Calculated properties

At the r2SCAN level, a (110) slab of cubic Y₃Al in Pm-3m shows a work function φ of 2.72 eV.

According to r2SCAN, a (10-10) slab of trigonal W₂Al in P-3m1 has a work function φ of 4.60 eV.

According to r2SCAN, a (211) slab of tetragonal CaPd₄Si₂ in P4₂/mnm has a work function φ of 4.15 eV.

According to r2SCAN, a (100) slab of tetragonal V₅Ge₃ in I4/mcm has a work function φ of 3.54 eV.

At the r2SCAN level, the (121) surface of ZrFeIr in Imma shows a work function φ of 4.16 eV.

According to r2SCAN+rVV10, a (112) slab of tetragonal Nb₅GaSn₂ in I4/mcm has a work function φ of 3.99 eV.

According to r2SCAN, a (210) slab of cubic LiPd₂Al in Fm-3m has a work function φ of 3.88 eV.

According to r2SCAN, a (110) slab of cubic Sc₂RhIn in Fm-3m has a work function φ of 3.83 eV.

According to r2SCAN, a (10-17) slab of rhombohedral Th₂CN in R-3m has a work function φ of 2.23 eV.

At the r2SCAN level, a (311) slab of monoclinic Ta₂Nb₅W₅ in C2/m shows a work function φ of 4.68 eV.

At the r2SCAN level, a (20-21) slab of hexagonal MnPdGe in P-62m shows a work function φ of 4.56 eV.

According to r2SCAN, a (107) slab of tetragonal Fe₅Pt₄ in I4/mmm has a work function φ of 4.75 eV.